DFT results

[r2SCAN] AgZnAl [P3m1, No. 156]: small-sphere absorption in water over the 400–700 nm range = 6.8 μm²/μm³, small-sphere absorption in water over the 700–1350 nm range = 1.7 μm²/μm³
[r2SCAN] CaMgTl2 [Fm-3m, No. 225]: small-sphere absorption in water over the 400–700 nm range = 29 μm²/μm³, small-sphere absorption in water over the 700–1350 nm range = 1.3 μm²/μm³
[r2SCAN] Nb4CoNi [I422, No. 97]: small-sphere absorption in water over the 400–700 nm range = 11 μm²/μm³, small-sphere absorption in water over the 700–1350 nm range = 3.2 μm²/μm³
[r2SCAN] Ba2PdAg [Fm-3m, No. 225]: small-sphere absorption in water over the 400–700 nm range = 18 μm²/μm³, small-sphere absorption in water over the 700–1350 nm range = 10 μm²/μm³
[r2SCAN] ScZr2Ru3 [P4/mmm, No. 123]: small-sphere absorption in water over the 400–700 nm range = 11 μm²/μm³, small-sphere absorption in water over the 700–1350 nm range = 5.4 μm²/μm³
[r2SCAN] LaCuAu3 [Cmcm, No. 63]: small-sphere absorption in water over the 400–700 nm range = 22 μm²/μm³, small-sphere absorption in water over the 700–1350 nm range = 5.5 μm²/μm³
[r2SCAN] Mg4Zn2Al [R-3m, No. 166]: small-sphere absorption in water over the 400–700 nm range = 7.7 μm²/μm³, small-sphere absorption in water over the 700–1350 nm range = 2.3 μm²/μm³
[r2SCAN] HfRh6Al5 [Cmmm, No. 65]: small-sphere absorption in water over the 400–700 nm range = 15 μm²/μm³, small-sphere absorption in water over the 700–1350 nm range = 6.2 μm²/μm³
[r2SCAN] IrPtGa2 [P4/mmm]: small-sphere absorption in water over the 400–700 nm range = 16 μm²/μm³, small-sphere absorption in water over the 700–1350 nm range = 6.1 μm²/μm³
[r2SCAN] Ag4Si [P-42_1c, No. 114]: small-sphere absorption in water over the 400–700 nm range = 11 μm²/μm³, small-sphere absorption in water over the 700–1350 nm range = 2.5 μm²/μm³
[r2SCAN] ZrRu5Al4 [P4/mmm]: small-sphere absorption in water over the 400–700 nm range = 15 μm²/μm³, small-sphere absorption in water over the 700–1350 nm range = 9.8 μm²/μm³
[r2SCAN] CoZnAs [P4/nmm, No. 129]: small-sphere absorption in water over the 400–700 nm range = 11 μm²/μm³, small-sphere absorption in water over the 700–1350 nm range = 8.3 μm²/μm³
[r2SCAN] TiCuSb [I4/mmm, No. 139]: small-sphere absorption in water over the 400–700 nm range = 14 μm²/μm³, small-sphere absorption in water over the 700–1350 nm range = 6.1 μm²/μm³
[r2SCAN] DyMgIn [P-62m]: small-sphere absorption in water over the 400–700 nm range = 16 μm²/μm³, small-sphere absorption in water over the 700–1350 nm range = 3.4 μm²/μm³
[r2SCAN] LaPd4In3 [R-3m]: small-sphere absorption in water over the 400–700 nm range = 29 μm²/μm³, small-sphere absorption in water over the 700–1350 nm range = 4.0 μm²/μm³
[r2SCAN] Y6CN2S2 [C2/m, No. 12]: small-sphere absorption in water over the 400–700 nm range = 20 μm²/μm³, small-sphere absorption in water over the 700–1350 nm range = 13 μm²/μm³
[r2SCAN] SmRu2CP [Cmcm]: small-sphere absorption in water over the 400–700 nm range = 13 μm²/μm³, small-sphere absorption in water over the 700–1350 nm range = 5.2 μm²/μm³
[r2SCAN] NdCuSb2 [P4/nmm, No. 129]: small-sphere absorption in water over the 400–700 nm range = 13 μm²/μm³, small-sphere absorption in water over the 700–1350 nm range = 6.3 μm²/μm³
[r2SCAN] Y6GeSe5 [C2/m, No. 12]: small-sphere absorption in water over the 400–700 nm range = 18 μm²/μm³, small-sphere absorption in water over the 700–1350 nm range = 27 μm²/μm³
[r2SCAN] LaMg2AuIn [I4mm, No. 107]: small-sphere absorption in water over the 400–700 nm range = 25 μm²/μm³, small-sphere absorption in water over the 700–1350 nm range = 5.7 μm²/μm³
[r2SCAN] Pt2TiSi [Cmcm, No. 63]: small-sphere absorption in water over the 400–700 nm range = 11 μm²/μm³, small-sphere absorption in water over the 700–1350 nm range = 3.3 μm²/μm³
[r2SCAN] Ba2Mg15Zn2 [R-3m, No. 166]: small-sphere absorption in water over the 400–700 nm range = 12 μm²/μm³, small-sphere absorption in water over the 700–1350 nm range = 2.9 μm²/μm³
[r2SCAN] Co2NiZnN [P4/mmm, No. 123]: small-sphere absorption in water over the 400–700 nm range = 15 μm²/μm³, small-sphere absorption in water over the 700–1350 nm range = 5.8 μm²/μm³
[r2SCAN] YbNi4Tl [F-43m, No. 216]: small-sphere absorption in water over the 400–700 nm range = 21 μm²/μm³, small-sphere absorption in water over the 700–1350 nm range = 4.0 μm²/μm³
[r2SCAN] Ho2Cu2In [P4/mbm]: small-sphere absorption in water over the 400–700 nm range = 20 μm²/μm³, small-sphere absorption in water over the 700–1350 nm range = 5.5 μm²/μm³
[r2SCAN] Ti2Ni9As [P4/mmm, No. 123]: small-sphere absorption in water over the 400–700 nm range = 9.7 μm²/μm³, small-sphere absorption in water over the 700–1350 nm range = 2.4 μm²/μm³
[r2SCAN+rVV10] BaAg2BiSb [P4/nmm, No. 129]: small-sphere absorption in water over the 400–700 nm range = 13 μm²/μm³, small-sphere absorption in water over the 700–1350 nm range = 10 μm²/μm³
[r2SCAN] TaNiIr2 [P4/mmm, No. 123]: small-sphere absorption in water over the 400–700 nm range = 6.4 μm²/μm³, small-sphere absorption in water over the 700–1350 nm range = 2.9 μm²/μm³
[r2SCAN+U] CrRuO4 [Cmmm, No. 65]: small-sphere absorption in water over the 400–700 nm range = 14 μm²/μm³, small-sphere absorption in water over the 700–1350 nm range = 10 μm²/μm³
[r2SCAN] Sc3Rh3Ga8 [Immm, No. 71]: small-sphere absorption in water over the 400–700 nm range = 13 μm²/μm³, small-sphere absorption in water over the 700–1350 nm range = 5.2 μm²/μm³
[r2SCAN] ScTiSnC [P6_3mc, No. 186]: small-sphere absorption in water over the 400–700 nm range = 14 μm²/μm³, small-sphere absorption in water over the 700–1350 nm range = 5.1 μm²/μm³
[r2SCAN] B20 FeGe: small-sphere absorption in water over the 400–700 nm range = 10 μm²/μm³, small-sphere absorption in water over the 700–1350 nm range = 4.0 μm²/μm³